a (100)-oriented Pd3Au surface (space group #139) (slab thickness = 9.8 Å) was studied in DFT-PBEsol, where its workfunction equals 5.28 eV.